Computed values

1. wurtzite GaN [P63mc], Cd on Ga's site next to Mg on Ga's site, net spin 2 μB at charge 0 and 1 μB at charge -1: r2SCAN mass-weighted lattice relaxation ΔQ between the 0 and -1 charge states 0.54 amu^½ Å, maximum displacement of any atom between the q = 0 and q = -1 geometries 0.02 Å
2. MgF2(110), ligand transfer F* + Si(CH3)3(NMe2) → NMe2* + SiF(CH3)3, which hands NMe2 to a top Mg atom (originally bonded to 5 F), 1.58 nm² cell: HSE06-D3(BJ)//r2SCAN+rVV10 (remark: r2SCAN+rVV10 missed its lab check on barriers) activation energy from the adsorbed state 1.82 eV, TS energy relative to separated reactants 0.47 eV, reverse activation energy from the adsorbed products 0.06 eV, overall activation energy with desorption included, taken as the largest climb from any state to a later one 2.72 eV
3. a Ge dangling bond (backed by two Si and one Ge) near the interface of SiO2 on relaxed Si0.5Ge0.5(001), 0.5 Å into the Si0.5Ge0.5 from interface 2, total charge +1, reaction: Ge-H → bare Ge + H in a nearby bond: HSE06 (remark: one path at one site in one model; the products have a lower arrangement; this method missed its lab check) E_FS relative to neutral passivated site + hole at Si0.5Ge0.5 VBM 1.94 eV
4. Cr diffusion in bulk hcp Ru: r2SCAN (remark: this method missed its lab check) activation energy for diffusion (including any defect formation energy) 4.98 eV
5. ferroelectric orthorhombic hafnia, substitutional N on the O site (NO), O site with Hf coordination number 3 and average bond distance 2.10 Å, supercell moment 1 μB for charge +4, 0 μB for charge +3: HSE06 + one-dimensional multiphonon theory (remark: it has rearranged away from the named sites; one charge is never the lowest (negative U); the repulsion is overstated; such values missed their lab check badly, and real capture can be far faster) σ_p (direct multiphonon, 300 K, q = +3) 2.4e-20 cm², σ_p (direct multiphonon, 150 K, q = +3) 4.9e-22 cm², σ_p (direct multiphonon, 450 K, q = +3) 1.5e-19 cm², hole capture coefficient C_p at 300 K by direct multiphonon capture, initial charge state +3 1.5e-13 cm³/s, activation energy of the hole capture cross section near 300 K for charge state +3 0.13 eV
6. B on Si's site with added H near the interface of pseudomorphic Si0.75Ge0.25 on Si(001), 0.7 Å into the Si from interface 1: TASK (remark: one site in one model; a metastable level in HSE06; the passivant doesn't stay bonded at the defect; the same calculation in HSE06 missed its lab check) energy of the -1/-2 transition level relative to the valence-band edge of Si0.75Ge0.25 0.34 eV
7. gallium antimonide-I, substitutional N on the Sb site (NSb), neutral charge state, defect density 1×10²⁰ cm⁻³: PBEsol (partly with r2SCAN force constants) + T-matrix and Boltzmann transport (remark: the same calculation in r2SCAN missed its lab check; the host's gap nearly or wholly closes in this functional; sensitive to a small gap between the defect's levels) mean inverse phonon lifetime at 0.5 THz from the defect mass difference alone 0.050 ns⁻¹, mean inverse phonon lifetime at 1 THz from the defect mass difference alone 0.91 ns⁻¹, mean inverse phonon lifetime at 1.5 THz from the defect mass difference alone 8.6 ns⁻¹, mean inverse phonon lifetime at 2 THz from the defect mass difference alone 32 ns⁻¹, mean inverse phonon lifetime at 3 THz from the defect mass difference alone 16 ns⁻¹
8. antimonselite (antimony triselenide), substitutional P on the Se site (PSe), 4c Wyckoff site, 3 Sb neighbors at an average of 2.87 Å, chemical potentials referenced to the elemental phases (Δμ_i = 0): HSE06 (remark: not checked against measurements) defect formation energy E^f for a mid-gap Fermi level 1.15 eV, most stable charge state with the Fermi level at midgap -1 e, E_form at the VBM (q = +1) 0.59 eV, E_form at the VBM (q = -1) 1.87 eV